Computed values

With r2SCAN, we obtain for an In atom (bonded to 6 O; 3.19 Å from the defect) at an O vacancy holding one H (charge -1; as H on metal; the missing O was bonded to 2 Ga and 1 Zn; nearest metals Zn at 1.4 Å, Ga at 1.4 Å, Ga at 2.0 Å, Zn at 3.4 Å and Zn at 3.7 Å) in amorphous InGaZnO4 generated with a cooling rate of 3 K/ps (remark: not checked against measurements; a learned potential made the glass; it may ionize in a larger cell; metals trap two of the electrons, and in HSE06 such forms are almost never as stable as charge +1; without the cell's charged background, about 0.2 eV higher per unit of positive charge; with the core hole its sign may differ) an In 1s XPS binding energy shift (initial-state approximation) referenced to the mean of all In sites in the defect-free film of 0.34 eV and a change in the atom's initial-state In 1s binding energy on introducing the defect of 0.15 eV.